hybrid DFT (HSE06) predicts that the Mg_{Hf}–Ta_{Hf} complex in o-HfO2 (Pca2_1) (charge -2, spin 1/2, about C1 symmetry, nucleus: Hf with 7 O at 2.05 to 2.25 Å, 3.56 Å from the atom with the most spin) (remark: hardly checked against measurements for such a metal; the electron may be partly the host's own; the isotropic part lacks core polarization) has a Hf-177 isotropic HFCC of 8.50 MHz and a ¹⁷⁷Hf dipolar HFC A_dip (A∥ = A_iso + 2A_dip) of -0.26 MHz.
hybrid DFT (HSE06) predicts that the B_{Si}–Vac_{O} complex in hafnon (HfO4Si) (charge 0, spin 1/2, about Cs symmetry, nucleus: Hf with 8 O at 2.12 to 2.29 Å, 6.58 Å from the atom with the most spin) (remark: hardly checked against measurements for such a metal; the orbital term is left out, and may be large; the isotropic part lacks core polarization) has a Hf-177 isotropic HFCC of 17.7 MHz and a ¹⁷⁷Hf dipolar HFC A_dip (A∥ = A_iso + 2A_dip) of 0.61 MHz.